1. MgCdTe2 (P4/mmm, no. 123): DFT (LDA) (remark: without LO-TO splitting) highest-frequency Γ mode without LO–TO splitting 159 1/cm
2. V4InO10 (C2/m, no. 12): PBE+U net magnetic moment μ 0.07 μB/atom
3. SrPbZr2O6 (P4/mmm, no. 123): DFT-r2SCAN (remark: doubtful) c lattice constant 8.309 angstrom
4. GeSc4Te7 (P-3m1, no. 164): vdW-DF-cx directionally averaged hole effective mass (harmonic mean) 0.400 m_e
5. NaPSeTe (P3m1, no. 156), at a pressure of 4.5 GPa: DFT-PBE (remark: doubtful: so small a gap may close between the k-points) calculated energy band gap 0.09 eV
6. Al2Se2ClBr (Pmm2, no. 25): PBEsol+D3(BJ) (remark: without LO-TO splitting) highest-frequency Γ mode without LO–TO splitting 396 1/cm
7. TaNb2P3 (Fdd2, no. 43): PET-OMAD-S (machine-learned potential) lowest zone-centre optic mode frequency (negative when imaginary) 109.8 1/cm
8. MgZn (P-6m2, no. 187): DFT (LDA) lowest zone-centre optic mode frequency (negative when imaginary) 143.7 1/cm
9. PbMg3Se2Te2 (Cm, no. 8), in the PbCd3Se2Te2 lattice: DFT-PBEsol avg. NN distance rNN 2.694 angstrom, mean distance d_avg of the 4 nearest atoms from the Mg site 2.731 angstrom
10. YScN2 (P4/mmm, no. 123): optB86b-vdW (remark: doubtful: the gap is so narrow that the bands may be crossed or inverted) calculated energy band gap 0.04 eV
11. Ge3Si5C4 (Pm, no. 6), (100) biaxial strain, ε = -1.2%: DFT-r2SCAN d_max from Si to its first coordination shell 2.472 angstrom, strain perpendicular to the (100) plane 0.983 %
12. CdZn3SSe3 (R3m, no. 160): GW (G0W0 from PBE) calculated direct band gap 2.178 eV